BiTaS2Se2 in Cm, monoclinic, +1.5% uniaxial deformation along [010] by GGA-PBE → density of states within about 0.2 eV of the Fermi level 0.257 states/eV per atom
WMo2 in P-3m1, trigonal, +3% uniaxial deformation along [0001] by GGA-PBEsol → density of states within about 0.2 eV of the Fermi level 0.566 states/eV per atom, mean Fermi velocity 7.446 10⁵ m/s, uniaxial stress, positive in tension 8.583 GPa